Calculated properties

crystal	case	theory	remark	Ge segregation energy relative to the film center, negative when favorable [eV per Ge]
free-standing (101) slab of tetragonal (P42/nmc) Hf0.5Zr0.5O2 with 6 cation layers	indexed on a 3.6 × 3.6 × 5.2 Å cell, Hf and Zr in alternate planes, with 2 H2O taken up on each face, doped with 1 Ge for Hf per 45 Å² cell, dopants in the outermost cation layer at the face with the higher vacuum level before doping	PBEsol on r²SCAN+rVV10 geometries	the same calculation in r2SCAN+rVV10 missed its lab check	-0.194
free-standing (010) slab of polar orthorhombic (Pca21) ZrO2 with 6 cation layers	Ps ∥ c, 2×1 supercell, clean faces, 1 Ge-for-Zr substitution(s) per 54 Å², located in the surface cation layer	r²SCAN on r²SCAN+rVV10 geometries	the same calculation in r2SCAN+rVV10 missed its lab check	-0.471